Formula, Space group, System, Theory, Remark, Result
BaMoWO6, P312, -, OFR2, -, net magnetization 0.2 μ_B/atom
Mg2MnIr5B2, P4/mbm, "neutral antisite Ir on the Mn sublattice (Ir_Mn), supercell size: 40 atoms", r2SCAN, "not the ground state; doubtful: the run may have ended in a false, metastable or unconverged electronic or spin state", DOS within ~0.4 eV of EF 0.390 states/eV per atom; spin polarization near the Fermi level 22.40 %; total magnetic moment per cell 10.69 Bohr magnetons; highest spin moment of any atom 3.512 Bohr magnetons
SrRuRhSi2, I-4m2, -, PBEsol+DMFT, -, largest paramagnetic-state d-shell local moment at long times 0.052 Bohr magnetons; highest instantaneous on-site magnetic moment of the d electrons 1.402 Bohr magnetons; quasiparticle mass enhancement 1.058
BaRuV2O8, P-3m1, -, PBEsol, -, calculated energy band gap 0.0 eV
Ba4Sr4Ca5, P-1, "neutral antisite Ca on the Ba sublattice (Ca_Ba), 26-site supercell, all Δμ = 0 relative to the elemental phases", r2SCAN, -, ΔEf 0.0 eV
La2SbO2 (101) surface, I4/mmm, 3.8-Å-thick slab, vdW-DF-cx, doubtful: it includes the strain energy of another functional's geometry, surface formation energy 1.0 J m-2
ScCuGa2, P4/mmm, "Hf incorporated on the Sc sublattice (Hf_Sc), 1 of 8 replaced", r2SCAN, -, "lattice parameter a 3.993 angstrom; lattice parameter c 3.972 angstrom; doped-site bond distance d_avg, averaged over the 12 nearest neighbours 2.818 angstrom; ΔV_atom/V_atom -0.263 %"
MgCdZn2Se2S2, Cm, -, r2SCAN, doubtful: it includes the strain energy of another functional's geometry, E_f -1.0 eV/atom